First-principles data

ZrO2(-111) (monoclinic, clean surface), surface O atom (bonded to 2 Zr, and to Al of the adsorbate; level with the adsorbate-free surface's top heavy atom) beside intact adsorbed AlMe2Cl, adsorbate coverage of 0.75 per nm² by PBEsol ΔSCF on r2SCAN+rVV10 geometries (remark: its lab check passed, but had no case like this) -> BE(O 1s) relative to E_vac of the surface prior to adsorption (single-line experimental calibration) 535.26 eV, O 1s CLS relative to the substrate component -0.08 eV